First-principles data

## AlTi3C in R-3m, #166, Tl replacing Al, 1 in 7
DFT-LDA results
DOS within ~0.4 eV of EF: 0.707 states/eV per atom

## Nb2Se9 in C2/c, #15, neutral vacant Se site (site 5 of 5), 44-atom cell, Se-rich
HSE06+D3(BJ) results
remark: doubtful: it includes the strain energy of another functional's geometry
defect formation energy: 1.3 eV

## La4Sc4Ge4CN in Cmmm
PET-OMAD-S (machine-learned potential) results
enthalpy of formation: -1.0 eV atom⁻¹

## Sn3Y2La3 in P63/mcm, #193, Bi replacing Sn, 1 in 12
DFT-LDA results
remark: doubtful: it includes the strain energy of another functional's geometry
substitution energy: -0.4 eV

## Ti5V3C2N2 in Cm
r²SCAN results
DOS within ~0.4 eV of EF: 0.546 states/eV per atom

## In3Te2 in R-3m, #166, (11-20) slab, 6.5 Å film
HSE results
remark: doubtful
vacuum work function: 4.2 eV

## Sr2As in I4/mmm, #139, (100) slab, 11.9 Å film
HSE results
remark: doubtful: it includes the strain energy of another functional's geometry
γ_surf: 0.5 J/m^2

## chalcostibite CuSbS2 in Pnma, Pt substituting for Cu, 1 in 8
PET-OMat-S (machine-learned potential) results
substitution energy: 0.9 eV